Simulation summary

r2SCAN meta-GGA run on gamma-Ag2WO4 (Fd-3m) finished: density of states effective mass for electrons = 0.65 mₑ, conduction-band effective DOS at room temperature = 1.3e+19 cm^-3, energy of the next conduction band above the lowest one = 1.56 eV, effective mass of holes = 3.7 mₑ, m*_DOS,h = 6.9 mₑ, effective density of states in the valence band at room temperature = 4.5e+20 cm^-3
r2SCAN meta-GGA run on K2NiF4-type Ca2SiO4 (I4/mmm) finished: density of states effective mass for electrons = 0.63 mₑ, conduction-band effective DOS at room temperature = 1.3e+19 cm^-3, energy of the next conduction band above the lowest one = 1.48 eV, effective mass of holes = 1.2 mₑ, m*_DOS,h = 3.6 mₑ, effective density of states in the valence band at room temperature = 1.7e+20 cm^-3
r2SCAN meta-GGA run on WSb2O6 (Aea2, No. 41) finished: density of states effective mass for electrons = 3.7 mₑ, conduction-band effective DOS at room temperature = 1.8e+20 cm^-3, energy of the next conduction band above the lowest one = 0.54 eV, effective mass of holes = 1.9 mₑ, m*_DOS,h = 2.1 mₑ, effective density of states in the valence band at room temperature = 7.4e+19 cm^-3
r2SCAN+rVV10 run on C16H16BClFeO3 (P-1, No. 2) finished: density of states effective mass for electrons = 16 mₑ, conduction-band effective DOS at room temperature = 1.6e+21 cm^-3, energy of the next conduction band above the lowest one = 0.00 eV, effective mass of holes = 30 mₑ, m*_DOS,h = 16 mₑ, effective density of states in the valence band at room temperature = 1.6e+21 cm^-3